Computed values

fluorine interstitial in the subsurface region of Mo(100), F coverage 10.1 atoms/nm² (8 per cell), most weakly bound atom at its most stable subsurface site within 2.15 Å of the surface, the rest staying adsorbed by r2SCAN+rVV10 on rescaled rev-vdW-DF2 geometries (remark: the same calculation in rev-vdW-DF2 missed its lab check on pure metals) => energy with respect to surface-adsorbed F 4.41 eV
interstitial F in the subsurface of Al/Ru-terminated RuAl(110), F coverage 5.3 atoms/nm² (4 per cell), most weakly bound atom at its most stable subsurface site within 2.15 Å of the surface, the rest staying adsorbed by RPBE on rescaled rev-vdW-DF2 geometries (remark: the same calculation in rev-vdW-DF2 missed its lab check on pure metals) => energy with respect to surface-adsorbed F 4.18 eV